Simulation summary

Task: estimate the r2SCAN result for the (411) facet of FeCo8 [I4/mmm, No. 139].
Answer: surface energy 2.64 J/m²

Q: What does r2SCAN+rVV10 give for the (110) facet of alpha-AgSbS2 [C2/c, No. 15]?
A: The surface energy is 0.47 J/m².

Q: What does r2SCAN+rVV10 give for the (001) facet of CsAsOF4 [P21/c, No. 14]?
A: The surface energy is 0.21 J/m².

Task: estimate the r2SCAN result for the (001) facet of Zr2Se2S [C2/m, No. 12].
Answer: surface energy 0.52 J/m²

Q: What does r2SCAN give for the (001) facet of HfGeO4 [I41/a, No. 88]?
A: The surface energy is 1.19 J/m².

Task: estimate the r2SCAN+rVV10 result for the (100) facet of Ca3Sn2O7 [Cmc21, No. 36].
Answer: surface energy 1.12 J/m²

Q: What does r2SCAN+rVV10 give for the (100) facet of AgInSiSe4 [I-4, No. 82]?
A: The surface energy is 0.68 J/m².

Q: What does r2SCAN give for the (110) facet of Tc3Co4Si [I4/mmm, No. 139]?
A: The surface energy is 2.67 J/m².

Q: What does r2SCAN give for the (0001) facet of LaCo3Ga2 [P6/mmm, No. 191]?
A: The surface energy is 1.56 J/m².

Q: What does r2SCAN+D4 give for the (001) facet of Hf3Te2 [I4/mmm, No. 139]?
A: The surface energy is 0.17 J/m².

Task: estimate the r2SCAN+rVV10 result for the (102) facet of CaCdZn2Se4 [I-42m, No. 121].
Answer: surface energy 0.48 J/m²

Task: estimate the r2SCAN result for the (21-30) facet of YAu2Zn3 [P6/mmm, No. 191].
Answer: surface energy 1.24 J/m²

Task: estimate the r2SCAN result for the (211) facet of Pt12Si5 [I4/m, No. 87].
Answer: surface energy 1.40 J/m²

Task: estimate the r2SCAN result for the (101) facet of Li2CuO2 [Immm, No. 71].
Answer: surface energy 1.14 J/m²

Q: What does r2SCAN give for the (210) facet of K2GeTe4 [P21/c, No. 14]?
A: The surface energy is 0.14 J/m².

Q: What does r2SCAN give for the (0001) facet of MgZr3Co8 [R3m, No. 160]?
A: The surface energy is 2.12 J/m².